{"compound": "diffusion of the interstitial C along the coincidence interface of NiAl(110) with Si-terminated 3C-SiC(111)", "system": "10:14 heterointerface supercell, azimuthal angle 10.9°, misfit strain of 1.4% and -0.6% accommodated in SiC", "method": "RPBE", "remark": "the same calculation in r2SCAN missed its lab check; an idealized interface", "segregation energy referenced to the identical defect in bulk NiAl (negative values favor segregation) [eV]": -1.97}
{"compound": "CH3CH(CH3)OH(ads) → CH3CH(CH2)OH(ads) + H(ads) on Ru(0001) with 0.6 nm⁻² of preadsorbed para-cymene", "system": "1.59 nm² cell, cymene: p-cymene", "method": "optB88-vdW//rev-vdW-DF2", "remark": "the same calculation in rev-vdW-DF2 missed its lab check on clean surfaces' barriers", "activation barrier relative to the adsorbed reactant [eV]": 0.80}